Computed values

compound; symmetry; case; functional; remark; result
orthorhombic ordered Hf0.75Zr0.25N (100) surface; Imm2; 7.8 Å film; DFT-PBE; -; electronic density of states near the Fermi level (within about 0.2 eV) 0.562 states/eV per atom
δ-WN; P-6m2; neutral W vacancy, 36-atom cell, W-rich; r2SCAN+SOC; doubtful: it includes the strain energy of another functional's geometry; formation enthalpy -3.20 eV
rhombohedral TiSn2S3Se3; R3; freestanding sheet, 3 layers; DFT-HSE06; doubtful; CBM depth below vacuum 5.99 eV
hexagonal ScHf3 (0001) surface; P63/mmc; 7.6 Å film; DFT-PBE; -; surface formation energy 1.74 J/m²
Sn3Ge4C; P-43m; -; DFT (LDA); -; theoretical energy band gap 0.00 eV
tetragonal TiV4Si3; I4/mcm; -; DFT-r2SCAN; -; theoretical energy band gap 0.00 eV
rhombohedral CoNiSi2As2; R3m; -; DFT (LDA); doubtful: it includes the strain energy of another functional's geometry; heat of formation -0.19 eV/atom
monoclinic GeSi2N4; Pm; Ga_Ge center (site 1 of 2), 1 in 4; DFT-PBEsol; doubtful: the moment doesn't fit the electron count, so bands are partly filled on this k-mesh; "total magnetization of the cell 0.746 μ_B; highest spin magnetic moment among all atomic sites 0.133 μ_B"